Relaxed structures from a DFT study of the aqueous cleavage of the Si-O bond of Si(CH3)(OH)2-OSiH3 (a cluster model of a low-k organosilicate) by F⁻; 4 further explicit waters

They can include metastable forms and fragments. Learned potentials proposed many of the starting structures.

The reactants' complex (1 C, 1 F, 16 H, 7 O and 2 Si atoms, charge -1, singlet), relaxed in B3LYP-D4 in a continuum of water:
27
pbc="F F F"
C 2.735 1.432 -1.615
Si 1.24 0.562 -0.977
O -0.081 1.479 -1.299
O 1.17 -0.931 -1.63
O 1.337 0.382 0.679
Si 1.447 1.34 2.021
F -0.626 -2.628 -1.023
O -2.439 0.752 -0.294
O -2.878 -1.58 -1.685
O -0.072 -2.05 1.456
O -2.121 -0.402 2.206
H 2.839 2.424 -1.146
H 2.672 1.575 -2.706
H 3.645 0.852 -1.397
H -0.962 1.214 -0.905
H 0.445 -1.591 -1.399
H 1.301 0.466 3.207
H 2.766 2.018 2.056
H 0.372 2.363 2.018
H -2.328 0.415 0.627
H -2.658 -0.055 -0.822
H -2.003 -2.02 -1.467
H -2.868 -1.456 -2.646
H -0.332 -2.352 0.542
H 0.57 -1.339 1.274
H -1.791 0.155 2.926
H -1.378 -1.027 1.997

The products' complex (1 C, 1 F, 16 H, 7 O and 2 Si atoms, charge -1, singlet), relaxed in B3LYP-D4 in a continuum of water:
27
pbc="F F F"
C 2.161 1.705 -2.496
Si 0.772 0.707 -1.82
O -0.566 1.626 -1.65
O 1.136 -0.115 -0.464
O -0.119 0.346 1.682
Si 0.287 1.581 2.643
F 0.444 -0.449 -2.93
O 0.124 -2.733 -0.22
O -0.397 -2.16 2.439
O -2.266 0.553 0.101
O -2.392 -1.995 -1.028
H 3.041 1.069 -2.682
H 1.874 2.184 -3.446
H 2.449 2.495 -1.784
H -1.28 1.279 -1.038
H 0.644 0.102 0.426
H 0.747 1.127 3.991
H -0.855 2.517 2.878
H 1.396 2.401 2.065
H 0.577 -1.885 -0.418
H -0.034 -2.673 0.753
H -2.385 -1.913 -1.994
H -0.276 -1.184 2.227
H -1.536 0.458 0.776
H -2.379 -0.351 -0.275
H 0.316 -2.377 3.057
H -1.483 -2.314 -0.793

An intermediate (1 C, 1 F, 16 H, 7 O and 2 Si atoms, charge -1, singlet), relaxed in B3LYP-D4 in a continuum of water:
27
pbc="F F F"
C 1.15 2.464 0.129
Si 0.476 0.714 0.093
O 0.001 0.021 -1.383
O 0.453 -0.222 1.51
O -1.237 1.206 0.402
Si -2.107 2.561 0.636
F 2.067 0.014 -0.213
O 3.057 -2.403 -0.831
O -2.763 -1.167 0.531
O 0.421 -2.692 -1.752
O -0.459 -2.841 0.901
H 0.65 3.083 -0.634
H 0.945 2.932 1.106
H 2.233 2.513 -0.051
H -0.933 0.194 -1.57
H -0.338 -0.036 2.036
H -2.037 3.484 -0.53
H -1.655 3.32 1.835
H -3.53 2.184 0.84
H 2.757 -1.496 -0.589
H 3.746 -2.268 -1.499
H -0.182 -2.924 -0.041
H -2.271 -0.318 0.481
H 1.381 -2.753 -1.552
H 0.249 -1.722 -1.701
H -2.055 -1.835 0.659
H -0.019 -2.012 1.189
